{"compound": "K3Na2LiTeO6", "space_group": "Cc", "method": "r2SCAN meta-GGA", "remark": "signs depend on the cell's orientation", "Pockels coefficient (r33) [pm/V]": -0.09, "Pockels coefficient (r13) [pm/V]": -0.04, "Pockels coefficient (r62) [pm/V]": -0.03, "Pockels coefficient (r23) [pm/V]": 0.00}
{"compound": "BaZrGe3O9", "space_group": "P-6c2", "method": "r2SCAN meta-GGA", "remark": "signs depend on the cell's orientation", "Pockels coefficient (r22) [pm/V]": -0.95}
{"compound": "tetragonal silver indium disulfide", "method": "r2SCAN meta-GGA", "remark": "signs depend on the cell's orientation", "Pockels coefficient (r41) [pm/V]": -3.50, "Pockels coefficient (r63) [pm/V]": -3.49}
{"compound": "RhAsS", "space_group": "Pca21", "method": "r2SCAN meta-GGA", "remark": "signs depend on the cell's orientation", "Pockels coefficient (r33) [pm/V]": 0.32, "Pockels coefficient (r42) [pm/V]": 0.24, "Pockels coefficient (r23) [pm/V]": 0.22, "Pockels coefficient (r13) [pm/V]": -0.04, "Pockels coefficient (r51) [pm/V]": -0.03}
{"compound": "Sn2BeMgP4", "space_group": "I-4, #82", "method": "r2SCAN meta-GGA", "remark": "signs depend on the cell's orientation", "Pockels coefficient (r63) [pm/V]": -1.71, "Pockels coefficient (r41) [pm/V]": -1.40, "Pockels coefficient (r13) [pm/V]": -0.87, "Pockels coefficient (r51) [pm/V]": -0.87}
{"compound": "Bi2ZnB2O7", "space_group": "Pba2", "method": "r2SCAN meta-GGA", "remark": "signs depend on the cell's orientation", "Pockels coefficient (r23) [pm/V]": 1.52, "Pockels coefficient (r33) [pm/V]": 1.39, "Pockels coefficient (r51) [pm/V]": 1.34, "Pockels coefficient (r13) [pm/V]": 0.80, "Pockels coefficient (r42) [pm/V]": 0.50}
{"compound": "melilite-type MgBa2Ge2O7", "method": "r2SCAN meta-GGA", "remark": "signs depend on the cell's orientation", "Pockels coefficient (r41) [pm/V]": 0.35, "Pockels coefficient (r63) [pm/V]": -0.01}
{"compound": "BaInBF6", "space_group": "P1, #1", "method": "r2SCAN meta-GGA", "remark": "signs depend on the cell's orientation", "Pockels coefficient (r53) [pm/V]": 0.34, "Pockels coefficient (r51) [pm/V]": 0.31, "Pockels coefficient (r52) [pm/V]": 0.22, "Pockels coefficient (r41) [pm/V]": 0.16, "Pockels coefficient (r63) [pm/V]": 0.16, "Pockels coefficient (r43) [pm/V]": -0.10}
{"compound": "Sn3GeO5", "space_group": "P21", "method": "r2SCAN meta-GGA", "remark": "signs depend on the cell's orientation", "Pockels coefficient (r63) [pm/V]": 5.04, "Pockels coefficient (r61) [pm/V]": 4.45, "Pockels coefficient (r41) [pm/V]": 1.44, "Pockels coefficient (r43) [pm/V]": 0.96, "Pockels coefficient (r22) [pm/V]": 0.94, "Pockels coefficient (r52) [pm/V]": -0.86}
{"compound": "MgAgAsO4", "space_group": "I-4, #82", "method": "r2SCAN meta-GGA", "remark": "signs depend on the cell's orientation", "Pockels coefficient (r13) [pm/V]": 3.57, "Pockels coefficient (r51) [pm/V]": 1.91, "Pockels coefficient (r63) [pm/V]": -0.90, "Pockels coefficient (r41) [pm/V]": -0.60}
{"compound": "AlGa2AsSe3", "space_group": "Cm, #8", "method": "r²SCAN and r²SCAN+rVV10", "remark": "signs depend on the cell's orientation", "Pockels coefficient (r51) [pm/V]": -0.85, "Pockels coefficient (r21) [pm/V]": 0.80, "Pockels coefficient (r13) [pm/V]": -0.56, "Pockels coefficient (r62) [pm/V]": 0.50}
{"compound": "Sn4Se3S", "space_group": "Pm", "method": "r²SCAN and r²SCAN+rVV10", "remark": "signs depend on the cell's orientation", "Pockels coefficient (r42) [pm/V]": 0.58, "Pockels coefficient (r51) [pm/V]": 0.48, "Pockels coefficient (r23) [pm/V]": 0.41, "Pockels coefficient (r53) [pm/V]": -0.29}
{"compound": "chalcopyrite lithium gallium ditelluride", "method": "r²SCAN and r²SCAN+rVV10", "remark": "signs depend on the cell's orientation", "Pockels coefficient (r63) [pm/V]": -4.69, "Pockels coefficient (r41) [pm/V]": -4.38}
{"compound": "MgIn2HfO6", "space_group": "R3", "method": "r2SCAN meta-GGA", "remark": "signs depend on the cell's orientation", "Pockels coefficient (r33) [pm/V]": -2.27, "Pockels coefficient (r13) [pm/V]": -1.69, "Pockels coefficient (r11) [pm/V]": -1.58, "Pockels coefficient (r51) [pm/V]": -0.49, "Pockels coefficient (r41) [pm/V]": 0.25, "Pockels coefficient (r22) [pm/V]": -0.22}
{"compound": "HfBaGe2O7", "space_group": "C2, #5", "method": "r2SCAN meta-GGA", "remark": "signs depend on the cell's orientation", "Pockels coefficient (r22) [pm/V]": 0.10, "Pockels coefficient (r63) [pm/V]": 0.02}
{"compound": "ordered Mg0.5Zn0.5Se", "space_group": "Pmn21, #31", "method": "r²SCAN and r²SCAN+rVV10", "remark": "signs depend on the cell's orientation", "Pockels coefficient (r33) [pm/V]": 1.16, "Pockels coefficient (r13) [pm/V]": -0.92, "Pockels coefficient (r51) [pm/V]": -0.90, "Pockels coefficient (r23) [pm/V]": -0.57, "Pockels coefficient (r42) [pm/V]": -0.57}